At the r²SCAN level, ordered Al₀.₁₂₅In₀.₁₂₅Ga₀.₇₅N (space group P1) shows a formation energy referenced to the Cm phases of InGa₃N₄ and AlGa₃N₄ of 1.391 meV atom⁻¹.

According to rev-vdW-DF2, Al2InGa9N12 (space group Cm) (remark: doubtful: it includes the strain energy of another functional's geometry) has a formation energy referenced to the Cm phases of InGa₃N₄ and AlGa₃N₄ of -9.121 meV atom⁻¹.